Q: What does r2SCAN meta-GGA give for Ba2H2BrCl3 (Pm, monoclinic)?
A: The static ε_r is 8.

Task: estimate the DFT (PBEsol) result for BaPbCdO2Cl2 (Cm, monoclinic).
Answer: static ε_r 14

Q: What does DFT (PBEsol) give for LiHgBiF6 (P3, trigonal) (remark: doubtful: two programs disagree under PBEsol)?
A: The static ε_r is 29.

Task: estimate the DFT (PBEsol) result for YAlF6 (Fm-3m, cubic) (-3% biaxial strain in the (001) plane).
Answer: static ε_r 6

Q: What does r2SCAN+D3(BJ)-ATM give for LiIrSe2 (P-3m1, trigonal) (remark: doubtful)?
A: The static ε_r is 16.

Q: What does DFT (PBEsol) give for Cs2AuH5 (I4mm, tetragonal) (remark: doubtful)?
A: The static ε_r is 6.

Q: What does r2SCAN meta-GGA give for BeZn2CdTe4 (P-42m, tetragonal)?
A: The static ε_r is 10.

Q: What does DFT (PBEsol) give for Mg2CdHgS2Se2 (Pmm2, orthorhombic) (remark: doubtful)?
A: The static ε_r is 10.

Task: estimate the r2SCAN meta-GGA result for CsSrH2F (P4/mmm, tetragonal) (at 1 GPa).
Answer: static ε_r 13

Q: What does r2SCAN meta-GGA give for NaNCO (R-3, rhombohedral) (at 4 GPa)?
A: The static ε_r is 4.

Q: What does DFT (PBEsol) give for CsKRb2Li4Te4 (I4mm, tetragonal) (+0.75% biaxial strain in the (001) plane)?
A: The static ε_r is 9.

Task: estimate the DFT (PBEsol) result for CsBrF2 (P63/mmc, hexagonal).
Answer: static ε_r 6

Q: What does DFT (PBEsol) give for LiInSi2O6 (C222, orthorhombic)?
A: The static ε_r is 6.

Q: What does DFT (PBEsol) give for MgHgBeS3 (Imm2)?
A: The static ε_r is 12.

Task: estimate the DFT (PBEsol) result for LaSeF (P63mc, hexagonal).
Answer: static ε_r 13

Q: What does DFT (PBEsol) give for HfTi2O6 (P-31m) (remark: doubtful: two programs disagree under PBEsol)?
A: The static ε_r is 78.

Q: What does DFT (PBEsol) give for ZrRhBi (F-43m, cubic) (remark: doubtful)?
A: The static ε_r is 25.

Q: What does GAM give for Na4AuBr3 (Cmmm, orthorhombic)?
A: The static ε_r is 9.

Q: What does r2SCAN meta-GGA give for zinc-blende MgTe (+2% uniaxial strain along [001])?
A: The static ε_r is 7.
Experiment gives unstrained MgTe (β, wurtzite, P63mc) a static permittivity of 6.1.

Task: estimate the r2SCAN meta-GGA result for SnO2 (Pbca).
Answer: static ε_r 10
In the lab, SnO2 (P42/mnm) shows a static permittivity of 12.5.

Task: estimate the DFT (PBEsol) result for B5P2As2Sb (R3m).
Answer: static ε_r 10

Q: What does DFT (PBEsol) give for Ba2SeH2 (P-3m1, trigonal) (on the lattice of Sr2SeH2)?
A: The static ε_r is 9.

Task: estimate the r2SCAN meta-GGA result for Na2LaBiTeS3 (Pm, monoclinic) (+1% uniaxial strain along [001], other dimensions held).
Answer: static ε_r 27

Q: What does r2SCAN+D3(BJ)-ATM give for Li2O (P42/mnm, tetragonal) (-2.4% biaxial strain in the (110) plane)?
A: The static ε_r is 7.
Experiment gives unstrained Li2O (Fm-3m) a static permittivity of 8.1 (single crystal, 298 K).